| Crystal | Theory | Remark | Energy of the substitutional Th above the most stable state of Th there [eV] | Energy of the pair of substitutional Th and a vacancy on Ir sites above the most stable state of Th there [eV] |
|---|---|---|---|---|
| Th diffusion along the Σ3 (111)[1-10] symmetric tilt grain boundary in fcc Ir | PBEsol | the same calculation in r2SCAN missed its lab check | 0.00 | 0.56 |